## parallel-plate capacitor of wurtzite-type ZnO(0001) with both Mo(110) plates grounded, 8 cation planes, bcc Mo electrodes strained to the film, single domain
r²SCAN+rVV10 results
remark: not checked against measurements
lower principal value of the electrode's lattice-mismatch strain when fitted to the film (positive if stretched): 2.8 %
higher principal misfit strain in the electrode fitted to the film (+ tensile, − compressive): 4.9 %

## shorted KNbO3 FeCAP (P4mm phase, (001) orientation) with SrO-terminated SrMoO3(001) on both sides, 17 cation planes thick, ending in NbO2, cubic perovskite SrMoO3 strained to fit the film, started as one domain
r²SCAN+rVV10 results
remark: not checked against measurements
lower principal value of the electrode's lattice-mismatch strain when fitted to the film (positive if stretched): -0.3 %
higher principal misfit strain in the electrode fitted to the film (+ tensile, − compressive): -0.3 %

## a shorted capacitor of wurtzite Al0.75Y0.25N (0001) between C-ended TaC(111) electrodes, 8 cation planes thick, ordered alloy with zigzag chains of the rarer cation, rock-salt TaC strained to fit the film, abrupt single-domain model
r²SCAN+rVV10 results
remark: not checked against measurements
lower principal value of the electrode's lattice-mismatch strain when fitted to the film (positive if stretched): 2.1 %
higher principal misfit strain in the electrode fitted to the film (+ tensile, − compressive): 6.2 %

## shorted capacitor of monoclinic (P21/c) Hf0.5Zr0.5O2 (001) between RuAl(110) electrodes, 8 cation planes thick, ordered alloy, clamped to the polar phase's lattice, twofold axis a along the polar phase's long axis, CsCl-type RuAl strained to fit the film, abrupt single-domain model
r²SCAN+rVV10 results
remark: not checked against measurements
lower principal value of the electrode's lattice-mismatch strain when fitted to the film (positive if stretched): 1.6 %
higher principal misfit strain in the electrode fitted to the film (+ tensile, − compressive): 3.4 %

## slab of Pca2_1 HfO2(111) in contact on both sides with the (111) surface of short-circuited silver electrodes, tFE = 6 cation layers, Ag (fcc) strained to the FE, abrupt interfaces, single domain, P referenced to Fm-3m fluorite
r²SCAN+rVV10 results
remark: not checked against measurements
lower principal value of the electrode's lattice-mismatch strain when fitted to the film (positive if stretched): -7.0 %
higher principal misfit strain in the electrode fitted to the film (+ tensile, − compressive): -4.6 %

## shorted capacitor of tetragonal (P42/nmc) Hf0.5Zr0.5O2 (100) between O-ended RuO2(100) electrodes, 8 cation planes thick, ordered alloy, clamped to the polar phase's lattice, pseudocubic indices, fourfold axis in the plane along the polar phase's long axis, rutile RuO2 strained to fit the film, abrupt single-domain model
r²SCAN+rVV10 results
remark: not checked against measurements
lower principal value of the electrode's lattice-mismatch strain when fitted to the film (positive if stretched): -4.0 %
higher principal misfit strain in the electrode fitted to the film (+ tensile, − compressive): -1.3 %